Computed values

layered hexagonal (held flat) AlN with Si on 6.25% of the cation sites and compensating vacancies on 2.08% of the cation sites, clamped to the wurtzite phase's (0001) plane at 0% biaxial strain, one quasi-random Al44Si3N48 cell
functional: HSE06 on r2SCAN+rVV10 geometries
remark: not checked against measurements
energy difference from the wurtzite film, E − E_film(wurtzite): 404.3 meV per formula unit

non-crystalline In–Ga–Zn oxide with [In]:[Ga]:[Zn] = 2:1:3, Zn atom (neighbours O at 2.03, 2.05, 2.07, 2.09 and 2.19 Å; nearest metal In at 2.85 Å), pristine, quenched model 6
functional: r2SCAN ΔSCF
remark: not checked against measurements; a learned potential made the glass
EB(Zn 2p) − ⟨EB(Zn 2p, defect-free film)⟩: -0.03 eV

α-aluminium oxide (No. 167), silicon-for-aluminum substitution adjacent to a carbon-for-oxygen substitution, charge +2, spin 1/2, about C1 symmetry, nucleus: O with 3 Al at 1.88 to 2.00 Å and 1 Si at 1.92 Å, 2.75 Å from the atom with the most spin
functional: hybrid DFT (HSE06)
spin-up minus spin-down p occupation in the atom's PAW sphere: 0.015 electrons

amorphous Al2O3 film on a β-Ga2O3(-201) substrate, O atom (bonded to 2 Al at 1.76 to 1.78 Å with an angle of 127°; 4.8 Å from the defect's centre; 1.0 Å into the amorphous Al2O3 from the interface) at an O vacancy (charge 0; 1.0 Å into the amorphous Al2O3 from the interface) in a stack
functional: HSE06 ΔSCF
remark: atoms' shifts narrowly missed their lab check; one small model of the interface; the glass has partly ordered; includes this model's interface dipole
ΔBE of the O 1s level relative to the mean β-Ga2O3 line without the defect: -0.16 eV